DFT results

Q: What does harmonic transition-state theory on RPBE//rev-vdW-DF2 give for SiH$_{3}$SiH$_{2}$(a) → SiH$_{3}$(a) + SiH$_{2}$(a) at the Si-terminated TaSi$_{2}$(10$\bar{1}$2) surface (remark: only an estimate, as no saddle converged)?
A: The log10 of the rate constant of the forward reaction in s⁻¹ at 200 °C is 10.2, the log10 of the rate constant of the forward reaction in s⁻¹ at 300 °C is 10.6, the log10 of the rate constant of the forward reaction in s⁻¹ at 400 °C is 10.9 and the log10 of the reverse rate constant in s⁻¹ at 300 °C, per site at unit coverages is 8.2.

Q: What does harmonic transition-state theory on r2SCAN+rVV10//rev-vdW-DF2 give for the reaction Ru(chd)(CO)* → Ru(chd)* + CO* on Al-terminated RuAl(100) (chd: 1,3-cyclohexadiene) (remark: the same calculation in rev-vdW-DF2 missed its lab check on barriers; the saddle has no imaginary mode on a rigid slab)?
A: The log10 of the rate constant of the forward reaction in s⁻¹ at 200 °C is -6.3, the log10 of the rate constant of the forward reaction in s⁻¹ at 300 °C is -3.1, the log10 of the rate constant of the forward reaction in s⁻¹ at 400 °C is -0.8 and the log10 of the reverse rate constant in s⁻¹ at 300 °C, per site at unit coverages is 7.2.

Q: What does harmonic transition-state theory on RPBE//rev-vdW-DF2 give for the dissociation of adsorbed SiH$_{2}$ into adsorbed SiH and H on Co(0001) (remark: no saddle was found on the path)?
A: The log10 of the rate constant of the forward reaction in s⁻¹ at 200 °C is 10.1, the log10 of the rate constant of the forward reaction in s⁻¹ at 300 °C is 10.8, the log10 of the rate constant of the forward reaction in s⁻¹ at 400 °C is 11.3 and the log10 of the reverse rate constant in s⁻¹ at 300 °C, per site at unit coverages is 9.2.

Task: estimate the harmonic transition-state theory on rev-vdW-DF2 result for CH$_{3}$CH* → CH$_{2}$CH* + H* on the Si-terminated Mo$_{5}$Si$_{3}$(110) surface (remark: this method missed its lab check on barriers).
Answer: log10 of the rate constant of the forward reaction in s⁻¹ at 200 °C 4.6, log10 of the rate constant of the forward reaction in s⁻¹ at 300 °C 6.0, log10 of the rate constant of the forward reaction in s⁻¹ at 400 °C 7.0 and log10 of the reverse rate constant in s⁻¹ at 300 °C, per site at unit coverages 4.5

Task: estimate the harmonic transition-state theory on RPBE//rev-vdW-DF2 result for the surface reaction CH$_{2}$CHCHCH$_{2}$(ads) + O(ads) → CH$_{2}$CHCCH$_{2}$(ads) + OH(ads) on Ir(211).
Answer: log10 of the forward rate constant in site⁻¹ s⁻¹ at 200 °C and unit coverages -9.7, log10 of the forward rate constant in site⁻¹ s⁻¹ at 300 °C and unit coverages -5.8, log10 of the forward rate constant in site⁻¹ s⁻¹ at 400 °C and unit coverages -3.0 and log10 of the reverse rate constant in s⁻¹ at 300 °C, per site at unit coverages 0.1

Q: What does harmonic transition-state theory on rev-vdW-DF2 give for the reaction MoF* + H* → Mo* + HF* on Mo(321) (remark: this method missed its lab check on barriers)?
A: The log10 of the forward rate constant in site⁻¹ s⁻¹ at 200 °C and unit coverages is -9.8, the log10 of the forward rate constant in site⁻¹ s⁻¹ at 300 °C and unit coverages is -5.8, the log10 of the forward rate constant in site⁻¹ s⁻¹ at 400 °C and unit coverages is -2.9 and the log10 of the reverse rate constant in s⁻¹ at 300 °C, per site at unit coverages is 11.1.

Q: What does harmonic transition-state theory on r2SCAN+rVV10//rev-vdW-DF2 give for the surface reaction CH$_{3}$C(C)C_ads → CH$_{3}$CC_ads + C$_{ads}$ over Ru(0001) (remark: the same calculation in rev-vdW-DF2 missed its lab check on barriers)?
A: The log10 of the rate constant of the forward reaction in s⁻¹ at 200 °C is 5.1, the log10 of the rate constant of the forward reaction in s⁻¹ at 300 °C is 6.6, the log10 of the rate constant of the forward reaction in s⁻¹ at 400 °C is 7.6 and the log10 of the reverse rate constant in s⁻¹ at 300 °C, per site at unit coverages is 2.2.

Task: estimate the harmonic transition-state theory on r2SCAN+rVV10//rev-vdW-DF2 result for the reaction Al(N(CH3)2)(acac)* → Al(N(CH3)2)* + acac* on Al-terminated θ-CuAl2(001) (acac: acetylacetonate) (remark: the same calculation in rev-vdW-DF2 missed its lab check on barriers; DFT didn't follow the whole path).
Answer: log10 of the rate constant of the forward reaction in s⁻¹ at 200 °C 1.1, log10 of the rate constant of the forward reaction in s⁻¹ at 300 °C 3.2 and log10 of the rate constant of the forward reaction in s⁻¹ at 400 °C 4.6

Task: estimate the harmonic transition-state theory on RPBE//rev-vdW-DF2 result for the dissociation of adsorbed CHOH into adsorbed HCO and H on W(110).
Answer: log10 of the rate constant of the forward reaction in s⁻¹ at 200 °C 8.0, log10 of the rate constant of the forward reaction in s⁻¹ at 300 °C 8.9, log10 of the rate constant of the forward reaction in s⁻¹ at 400 °C 9.5 and log10 of the reverse rate constant in s⁻¹ at 300 °C, per site at unit coverages -4.2

Task: estimate the harmonic transition-state theory on RPBE//rev-vdW-DF2 result for the surface reaction CHCHCHCHCH(ads) + O(ads) → CHCHCCHCH(ads) + OH(ads) on Ni(111).
Answer: log10 of the forward rate constant in site⁻¹ s⁻¹ at 200 °C and unit coverages 2.2, log10 of the forward rate constant in site⁻¹ s⁻¹ at 300 °C and unit coverages 4.2, log10 of the forward rate constant in site⁻¹ s⁻¹ at 400 °C and unit coverages 5.5 and log10 of the reverse rate constant in s⁻¹ at 300 °C, per site at unit coverages 3.9

Q: What does harmonic transition-state theory on optB88-vdW//rev-vdW-DF2 give for the reaction H2* + I* → HI* + H* on Al/Sc-terminated Al3Sc(111) (remark: the same calculation in rev-vdW-DF2 missed its lab check on barriers; a lower path, on which other bonds change too, may exist)?
A: The log10 of the forward rate constant in site⁻¹ s⁻¹ at 200 °C and unit coverages is -3.3, the log10 of the forward rate constant in site⁻¹ s⁻¹ at 300 °C and unit coverages is -0.6, the log10 of the forward rate constant in site⁻¹ s⁻¹ at 400 °C and unit coverages is 1.4 and the log10 of the reverse rate constant in s⁻¹ at 300 °C, per site at unit coverages is 10.1.

Q: What does harmonic transition-state theory on r2SCAN+rVV10//rev-vdW-DF2 give for the step c-[CH$_{2}$CH$_{2}$CH$_{2}$CHCH$_{2}$CH$_{2}$CHCH](ad) → cod(ad) + H(ad) on the (211) facet of Rh (cod: 1,5-cyclooctadiene) (remark: the same calculation in rev-vdW-DF2 missed its lab check on barriers; the slab's lower magnetic state isn't used)?
A: The log10 of the rate constant of the forward reaction in s⁻¹ at 200 °C is 10.9, the log10 of the rate constant of the forward reaction in s⁻¹ at 300 °C is 11.4, the log10 of the rate constant of the forward reaction in s⁻¹ at 400 °C is 11.7 and the log10 of the reverse rate constant in s⁻¹ at 300 °C, per site at unit coverages is 5.9.

Q: What does harmonic transition-state theory on rev-vdW-DF2 give for SiH$_{2}$I$_{2}$* → SiHI$_{2}$* + H* on the Si-terminated Mo$_{3}$Si(110) surface (remark: this method missed its lab check on barriers; it probably has a faster way to split)?
A: The log10 of the rate constant of the forward reaction in s⁻¹ at 200 °C is 12.4, the log10 of the rate constant of the forward reaction in s⁻¹ at 300 °C is 12.6, the log10 of the rate constant of the forward reaction in s⁻¹ at 400 °C is 12.7, the log10 of the reverse rate constant in s⁻¹ at 300 °C, per site at unit coverages is 10.6 and the base-10 logarithm of the reactive sticking coefficient at 300 °C is 0.0.

Q: What does harmonic transition-state theory on rev-vdW-DF2 give for the SiClF$_{3}$* → SiClF$_{2}$* + F* step on the Si-terminated PtSi(011) slab (axes b < a < c) (remark: this method missed its lab check on barriers)?
A: The log10 of the rate constant of the forward reaction in s⁻¹ at 200 °C is 2.6, the log10 of the rate constant of the forward reaction in s⁻¹ at 300 °C is 4.3, the log10 of the rate constant of the forward reaction in s⁻¹ at 400 °C is 5.4, the log10 of the reverse rate constant in s⁻¹ at 300 °C, per site at unit coverages is -5.3 and the base-10 logarithm of the reactive sticking coefficient at 300 °C is -9.4.

Q: What does harmonic transition-state theory on rev-vdW-DF2 give for the reaction SiN(C(CH3)(NCH3))(CH3)* → Me-amd* + Si* on Si-terminated MnP-type RhSi(011) (axes b < a < c) (Me-amd: N,N'-dimethylacetamidinate) (remark: this method missed its lab check on barriers)?
A: The log10 of the rate constant of the forward reaction in s⁻¹ at 200 °C is 3.8, the log10 of the rate constant of the forward reaction in s⁻¹ at 300 °C is 5.3, the log10 of the rate constant of the forward reaction in s⁻¹ at 400 °C is 6.4 and the log10 of the reverse rate constant in s⁻¹ at 300 °C, per site at unit coverages is 6.5.

Task: estimate the harmonic transition-state theory on RPBE//rev-vdW-DF2 result for the surface reaction SiH$_{3}$N(C(CH$_{3}$)(NCH$_{3}$))(CH$_{3}$)(ads) → SiH$_{2}$N(C(CH$_{3}$)(NCH$_{3}$))(CH$_{3}$)(ads) + H(ads) on RuSi(110) (CsCl structure type, Ru/Si termination) (remark: it probably has a faster way to split; no saddle was found on the path).
Answer: log10 of the rate constant of the forward reaction in s⁻¹ at 200 °C 6.5, log10 of the rate constant of the forward reaction in s⁻¹ at 300 °C 7.7, log10 of the rate constant of the forward reaction in s⁻¹ at 400 °C 8.5, log10 of the reverse rate constant in s⁻¹ at 300 °C, per site at unit coverages 5.5 and base-10 logarithm of the reactive sticking coefficient at 300 °C -5.8